crystal	symmetry	system	theory	remark	result
CsLaIn2I6	R3	-	PET-OMat-S (machine-learned potential)	-	formation enthalpy -1.25 eV/atom
cubic ScAuZnAl(110) surface	F-43m, no. 216	9.1 Å film	HSE06	doubtful: it includes the strain energy of another functional's geometry	surface formation energy 1.09 J/m2
orthorhombic ordered Hf0.5Ti0.5WO4(010) surface	Imm2, no. 44	10.2 Å film	PBEsol+DMFT	-	largest persistent d-electron local moment in the paramagnet 0.052 μ_B; highest instantaneous on-site magnetic moment of the d electrons 1.265 μ_B; m*/m_band 1.013
MnCd6	Cmcm	-	r2SCAN	-	N(E) within ~0.4 eV of E_F 0.420 states/eV per atom; DOS spin polarization near E_F -26.75 %; largest on-site spin moment 3.967 μ_B
orthorhombic Ta2VRu5(100) surface	Pbam, no. 55	13.3 Å film	HSE06	-	calculated bandgap energy 0.00 eV
trigonal Sc3Ir2Ga3	P31m, no. 157	neutral Ir(i), 24-atom cell	HSE12s	-	N(E) within ~0.4 eV of E_F 0.492 states/eV per atom
TiPd6In	P4/mmm	neutral Pd vacancy (next to 2 In, 8 Pd and 2 Ti), 32-atom cell	rMS-RPBEl	-	N(E) within ~0.4 eV of E_F 0.479 states/eV per atom
Cs2NiBrCl5	I4mm	-	r2SCAN	-	unit-cell parameter a 7.365 Å; cell length c 10.03 Å
rocksalt indium(II) selenide(001) surface	Fm-3m, no. 225	8.7 Å film	HSE12s	doubtful: it includes the strain energy of another functional's geometry	surface formation energy 0.23 J/m2
trigonal W3Se2Te4	P3m1, no. 156	Ta(W) (site 2 of 3), 1 in 12	PBEsol	doubtful	calculated largest gap near E_F 0.635 eV
tetragonal dirubidium chromium tetrachloride(100) surface	I4/mmm, no. 139	5.0 Å film	PBEsol	-	surface formation energy 0.19 J/m2
orthorhombic WMo2Ge6(010) surface	Fmmm, no. 69	8.2 Å film	r2SCAN	-	calculated bandgap energy 0.00 eV
AgInS2	Pmn21	(100) surface, 8.2 Å film	r2SCAN+D4	-	valence band maximum below the vacuum level 6.01 eV
orthorhombic Cu2SnSSe2(110) surface	Cmc2_1, no. 36	17.6 Å film	r2SCAN	-	CBM depth below vacuum 4.86 eV
tetragonal Sc2Pt4AlSi3	P-4m2, no. 115	Ge(Si) (8-fold site), 1 in 12	r2SCAN+SOC	-	N(E) within ~0.4 eV of E_F 0.478 states/eV per atom
Sr3CaY2O6	Cm	-	PBEsol	-	calculated bandgap energy 0.00 eV